At the DFT (PBEsol) level, Cu2Ge (Fm-3m) shows a min. optical phonon freq. at Γ (imag. as negative) of 149.0 cm-1.

According to DFT (r2SCAN), La₂AuZnSi₂ (No. 187) has a min. optical phonon freq. at Γ (imag. as negative) of 51.73 cm-1.